{"formula": "H–Si(100)(2×1) with one Si–H bond per dimer atom", "case": "surface Si atom (bonded to 3 Si, and to Mo of the adsorbate; 0.1 Å above the adsorbate-free surface's top heavy atom) beside the adsorbed product of the step Si-H* + Mo(NtBu)2(NMe2)2 → Si-Mo(NtBu)2(NMe2)* + HNMe2, coverage 0.85 × 10¹⁴ cm⁻²", "xc": "r2SCAN ΔSCF on r2SCAN+rVV10 geometries", "remark": "its lab check passed, but had no case like this; the product may have lower forms", "BE(Si 2p3/2) relative to E_vac of the surface prior to adsorption (single-line experimental calibration) [eV]": 103.69, "E_B(Si 2p3/2) − E_B(substrate Si 2p3/2) [eV]": -0.15, "initial-state term of ΔE_B(Si 2p3/2) relative to the substrate line [eV]": -0.15, "core-hole screening contribution to the Si 2p3/2 BE shift relative to the substrate signal [eV]": 0.00}
{"formula": "α-cristobalite SiO2(101) slab with single (Q3) silanols at a coverage of 4.9 nm⁻²", "case": "Si atom (in C2H6O2Si; bonded to 2 O, and to O of the surface) of the adsorbed product of the step O-Si(nPr)(OMe)2* + H → O-Si(OMe)2* + C3H8 (earlier: Si(nPr)(OMe)3 binds at O-H and loses OMe as MeOH), coverage 0.61 × 10¹⁴ cm⁻²", "xc": "r2SCAN ΔSCF on r2SCAN+rVV10 geometries", "remark": "its lab check passed, but had no case like this; the product may have lower forms", "BE(Si 2p3/2) relative to E_vac of the surface prior to adsorption (single-line experimental calibration) [eV]": 108.35, "E_B(Si 2p3/2) − E_B(substrate Si 2p3/2) [eV]": -0.30, "initial-state term of ΔE_B(Si 2p3/2) relative to the substrate line [eV]": -0.14, "core-hole screening contribution to the Si 2p3/2 BE shift relative to the substrate signal [eV]": -0.16}